H-substituted beta-Ga₂O₃ (C2/m, O-site fraction 1.67%, dopant concentration 9.5×10²⁰ cm⁻³), periodic array of neutral dopants, site beside 3 Ga (1 of them tetrahedral), at the undoped r2SCAN lattice, site symmetry m, no spin-orbit coupling by LAK on r2SCAN geometries (remark: not checked against measurements; another form is close in energy, and other methods may prefer it; the Fermi level is uncertain) → Fermi level above the conduction band edge 0.844 eV
InGaZnO4 (R3m) with Ge on 25% of the Zn sites (3.1×10²¹ cm⁻³), crystal with Ga and Zn in separate layers, periodic array of neutral dopants, at the undoped r2SCAN lattice, no spin-orbit coupling by LAK on r2SCAN geometries (remark: not checked against measurements) → Fermi level above the conduction band edge (undoped host with as many electrons in rigid bands) 2.663 eV, density of states at the Fermi level (undoped host with as many electrons in rigid bands) 5.5e+21 per eV per cm³